DFT results

## gas-phase reaction HfCpCl3 + Si(OH)(NH2)3 → Hf(OSi(NH2)3)CpCl2 + HCl, second reactant: a molecular model of a silanol on nitride; surface modeled: silicon nitride
ωB97X-D3(BJ) results
remark: the new group bends back onto the metal, which a surface may not allow
newly formed Hf–O bond distance in product 1: 2.00 angstrom
Mayer bond index for the Hf-O bond formed in the first product: 0.95
first product's Hirshfeld charge on hafnium: 0.60 e

## second transition state in the aqueous cleavage of the Hf-O bond of Hf(OH)3-OTi(OH)3 (a cluster model of doped or mixed HfO2) by F⁻, 3 further explicit waters, etchant at 1 mol/L, a path on which the metal first binds the new group; at this point: Hf-O breaks
B3LYP-D4/C-PCM results
Hf–O distance to the leaving group: 2.897 angstrom
imaginary-mode frequency ν_i (magnitude): 89 cm⁻¹